Formula & Space group & Method & HSE06 birefringence & Refractive index n (HSE06) \\
\hline
HgGaF4 & P-1 & HSE06, on the structure from r2SCAN, of the electrons alone, at long wavelengths & 0.200 & 1.615 \\